Computed values

[DFT-r2SCAN] Zr4MnCu (I422), (110) surface: work function φ = 3.34 eV
[HSE06, as a correction to r²SCAN+rVV10] K₂Cu₂GeSe₄(110) surface (No. 72) (remark: about 0.5 eV more on a face of like energy): ionization potential from the HSE06 hybrid functional = 4.52 eV, HSE06 electron affinity of the most stable surface = 2.79 eV
[B3LYP] Ag₁₆InAl₈B₇S₃₂ (No. 82): computed SOC-corrected band gap = 3.16 eV, mass density = 4.08 g cm⁻³, signed distance to the hull of all other phases (positive above) = 85 meV/atom
[r²SCAN+U] MoO₂ (molybdenum dioxide) (No. 62): shear modulus = 79 GPa, Young's modulus (Y) = 206 GPa